{"compound": "LiZn₂GaO₄", "space_group": "I4̄2m, no. 121", "method": "RPA@r2SCAN", "formation energy [eV/atom]": -1.99}
{"compound": "La2TeH4", "space_group": "R-3m", "method": "r²SCAN", "remark": "doubtful", "mean electron effective mass [m_e]": 0.76}
{"compound": "LiSc₂NbO₆", "space_group": "R3, no. 146", "method": "HSE06", "lattice constant a [Å]": 5.272, "lattice constant c [Å]": 14.41, "density [g/cm³]": 4.105, "mean distance to the nearest neighbour [Å]": 1.976, "shortest distance from O to its first shell of neighbours [Å]": 1.902, "longest distance from O to its first shell of neighbours [Å]": 2.203}
{"compound": "SrCr₂C₂", "space_group": "I4/mmm, no. 139", "system": "+1% (001) biaxial strain", "method": "PBEsol", "lowest optical phonon at the zone centre (negative if imaginary) [cm⁻¹]": 84.73}
{"compound": "ordered Ta₀.₇₅Nb₀.₂₅W₀.₅Mo₀.₅", "space_group": "I4mm, no. 107", "method": "HSE06", "volume [Å³/atom]": 16.6}
{"compound": "TiAg₂Al", "space_group": "Fm3̄m, no. 225", "method": "PET-OMAD-S (machine-learned potential)", "bulk modulus [GPa]": 118}
{"compound": "Ti₃InN", "space_group": "Pm3̄m, no. 221", "system": "+1% (001) biaxial strain", "method": "vdW-DF3-opt1", "energy relative to the unstrained cell [meV/atom]": 0.541, "mean in-plane stress, positive in tension [GPa]": 1.117}
{"compound": "InCuSb", "space_group": "F4̄3m, no. 216", "method": "BEEF-vdW", "volume [Å³/atom]": 23.5}
{"compound": "TaTiFe₄", "space_group": "F4̄3m, no. 216", "method": "GAM", "remark": "doubtful", "density of states within about 0.2 eV of the Fermi level [states/eV per atom]": 0.885, "spin polarisation near the Fermi level [%]": 14.72, "largest spin moment on one atom [μB]": 2.392}
{"compound": "α′-Ga₂S₃", "space_group": "Cc, no. 9", "system": "+1.2% (001) biaxial strain", "lab value": "unstrained Ga2S3 (γ, F-43m): static permittivity = 7.5 (298 K, infrared reflectivity)", "method": "r²SCAN", "static dielectric constant": 9.3}
{"compound": "GaAuBi₂", "space_group": "R3m, no. 160", "method": "PBEsol", "elastic constant C13 [GPa]": 47.11, "elastic constant C33 [GPa]": 67.47, "elastic constant C44 [GPa]": 4.57, "Poisson's ratio (Hill average)": 0.467, "longitudinal speed of sound in a polycrystal [km/s]": 2.369, "transverse speed of sound in a polycrystal [km/s]": 0.588}
{"compound": "ordered SrGa₀.₅Al₃.₅", "space_group": "P4̄m2, no. 115", "method": "PBEsol", "formation energy [eV/atom]": -0.25}
{"compound": "In3GaPSb3", "space_group": "R3m", "method": "AM05", "calculated band gap [eV]": 0.00}
{"compound": "Mg₂ScCu", "space_group": "P4mm, no. 99", "method": "r²SCAN", "phonon-limited resistivity at 300 K [μΩ cm]": 11.0}
{"compound": "CaCrBr5Cl", "space_group": "P1", "method": "r2SCAN+rVV10", "formation energy [eV/atom]": -1.57}
{"compound": "L12 Pt3Ni", "space_group": "Pm-3m", "method": "EAM (force field)", "remark": "without LO-TO splitting", "highest zone-center phonon frequency [cm-1]": 200}
{"compound": "CdPbF6", "space_group": "R-3", "method": "r²SCAN", "formation energy [eV/atom]": -2.25}
{"compound": "WP2", "space_group": "C2/m", "system": "+3.6% shear strain between [100] and [010]", "method": "PET-OMAD-S (machine-learned potential)", "energy relative to the unstrained cell [meV/atom]": 6.037, "shear stress [GPa]": 3.773}
{"compound": "Sc₂MnRu₂Sn", "space_group": "C2/m, no. 12", "method": "HISS", "calculated band gap [eV]": 0.00}
{"compound": "YCoP2", "space_group": "I-4m2", "method": "optB88-vdW", "density of states within about 0.2 eV of the Fermi level [states/eV per atom]": 0.715, "mean Fermi velocity [10⁵ m/s]": 3.180}
{"compound": "CdIn₂SiN₄", "space_group": "I4̄2m, no. 121", "method": "HSE06", "volume [Å³/atom]": 13.5}
{"compound": "YAgAs", "space_group": "P6₃/mmc, no. 194", "method": "r²SCAN", "formation energy [eV/atom]": -0.77}
{"compound": "In3Al4As7", "space_group": "R3m", "method": "HSE06", "calculated band gap [eV]": 1.47}
{"compound": "LuScB₂O₆", "space_group": "R3̄, no. 148", "system": "+1% [0001] uniaxial strain", "method": "PET-OMat-S (machine-learned potential)", "lowest optical phonon at the zone centre (negative if imaginary) [cm⁻¹]": 134.2}
{"compound": "Sc2NiAg", "space_group": "P4/mmm", "method": "PBEsol+SOC", "density of states within about 0.2 eV of the Fermi level [states/eV per atom]": 0.788}
{"compound": "NbPtCuAl", "space_group": "F-43m", "method": "MACE-MPA-0 (machine-learned potential)", "remark": "without LO-TO splitting", "highest zone-center phonon frequency [cm-1]": 251}
{"compound": "ordered MnSe₀.₁₂₅Te₀.₈₇₅", "space_group": "P3m1, no. 156", "system": "constrained to the Zn₈SeTe₇ lattice", "method": "LDA", "net magnetic moment [μB/atom]": 2.43}
{"compound": "K4NiP2S8", "space_group": "P-1", "method": "EV93", "remark": "doubtful", "mean electron effective mass [m_e]": 4.84}
{"compound": "In3Al2SbAs4", "space_group": "R3m", "method": "r²SCAN", "density [g/cm³]": 4.967, "mean distance to the nearest neighbour [Å]": 2.562, "lattice constant a [Å]": 4.255, "lattice constant c [Å]": 52.45, "mean distance from the Sb site to its 4 nearest neighbours [Å]": 2.749}
{"compound": "Cs2Na2SeTe", "space_group": "P4mm", "method": "MS-PBEl", "formation energy [eV/atom]": -1.10}
{"compound": "LuZrZnCd", "space_group": "I4/mmm", "method": "HSE12s", "volume [Å³/atom]": 21.8}
{"compound": "HfTe₂", "space_group": "P3̄m1, no. 164", "system": "pressure: 1 GPa", "method": "optB88-vdW", "lowest optical phonon at the zone centre (negative if imaginary) [cm⁻¹]": 89.66}